Relaxed structures from a DFT study of the reaction SiH3N(CH3)2* → N(CH3)2* + SiH3* on Si-terminated IrSi(011) (axes b < a < c) precovered with 7.6 Cl per nm²

They can include metastable forms and reference structures, such as a clean host or a free molecule. Learned potentials proposed many of the starting structures, and made any amorphous part.

A slab (Cl12Ir48Si48), relaxed in rev-vdW-DF2 with the first 48 atoms held:
108
Lattice="13.176 0 0 -5.5698 11.9409 0 0 0 25" pbc="T T F"
Si 6.923 2.416 6
Si -0.296 2.818 6
Si 2.237 5.401 6
Si 8.194 5.803 6
Si -2.449 8.386 6
Si 3.507 8.788 6
Si 6.04 11.371 6
Si -1.179 11.774 6
Ir 0.398 0.6 6.788
Ir 4.62 2.107 6.788
Ir 8.888 3.585 6.788
Ir -0.066 5.092 6.788
Ir 4.201 6.571 6.788
Ir 8.423 8.078 6.788
Ir -0.485 9.556 6.788
Ir 3.737 11.063 6.788
Ir 6.696 0.194 7.05
Ir 10.963 1.672 7.05
Ir 2.009 3.179 7.05
Ir 6.277 4.657 7.05
Ir -2.677 6.164 7.05
Ir 1.59 7.643 7.05
Ir 5.812 9.15 7.05
Ir -3.096 10.628 7.05
Si 2.703 0.961 7.837
Si 8.66 1.364 7.837
Si 11.193 3.947 7.837
Si 3.973 4.349 7.837
Si 6.506 6.932 7.837
Si -0.713 7.334 7.837
Si 1.82 9.917 7.837
Si 7.777 10.319 7.837
Si 12.434 0.724 8.916
Si 5.215 1.126 8.916
Si 7.747 3.709 8.916
Si 0.528 4.111 8.916
Si 3.061 6.694 8.916
Si 9.018 7.096 8.916
Si -1.625 9.68 8.916
Si 4.331 10.082 8.916
Ir 10.131 0.415 9.704
Ir 1.222 1.894 9.704
Ir 5.444 3.401 9.704
Ir 9.712 4.879 9.704
Ir 0.758 6.386 9.704
Ir 5.025 7.864 9.704
Ir -3.929 9.371 9.704
Ir 0.339 10.849 9.704
Ir 7.535 1.51 9.944
Ir 2.828 4.488 9.888
Ir 7.108 5.955 9.882
Ir -2.256 11.936 9.926
Ir -1.364 2.994 9.956
Ir -1.838 7.482 9.954
Ir 2.443 8.968 9.973
Ir 6.641 10.443 9.951
Si 3.503 2.289 10.744
Si 4.799 5.639 10.739
Si 9.535 2.655 10.75
Si -1.185 5.283 10.77
Si 7.319 8.224 10.781
Si 0.17 8.614 10.776
Si 2.644 11.248 10.776
Si -4.566 11.623 10.784
Si 4.007 8.1 11.844
Si -3.197 8.552 11.844
Si 5.266 11.479 11.831
Si 0.218 2.165 11.882
Si 6.12 2.554 11.864
Si 8.636 5.148 11.863
Si 1.453 5.495 11.864
Si -0.757 11.061 11.862
Ir 6.801 0.315 12.542
Ir 6.337 4.86 12.486
Ir 11.042 1.824 12.584
Ir 2.221 3.332 12.573
Ir -2.563 6.326 12.618
Ir 1.696 7.768 12.604
Ir -3.046 10.848 12.579
Ir 8.406 2.901 12.745
Ir 5.929 9.313 12.662
Ir 4.198 1.381 12.819
Ir -0.487 4.35 12.765
Ir -0.929 8.852 12.794
Ir 3.813 5.899 12.895
Ir 7.998 7.397 12.89
Ir 3.302 10.348 12.853
Ir 7.597 11.919 12.952
Si 8.261 9.681 13.428
Si 8.992 0.702 13.635
Si 10.386 3.992 13.62
Si -0.327 6.596 13.647
Si 1.967 1.14 13.715
Si 4.447 3.68 13.662
Si 1.043 9.92 13.687
Si 5.821 6.906 13.76
Cl 5.553 0.597 14.682
Cl 11.86 0.919 14.746
Cl 2.523 6.783 14.734
Cl 9.459 6.758 14.771
Cl 4.693 9.644 14.771
Cl 8.788 0.836 15.691
Cl 4.686 3.642 15.714
Cl 10.501 3.888 15.683
Cl -0.479 6.658 15.713
Cl 1.933 1.272 15.781
Cl 5.939 6.87 15.826
Cl 1.1 9.801 15.756
